DFT-r2SCAN predicts that B20 manganese monosilicide (110) in P2₁3 has a surface energy of 1.83 J/m2.